{"formula": "cesium potassium selenide (CsK3Se6)", "sg": "No. 8", "xc": "DFT-LDA", "mixing energy relative to Cs2Se3 and K2Se3 in the Cmc21 structure [meV per atom]": 7.200, "hole conductivity effective mass (directional harmonic mean) [m_e]": 1.701}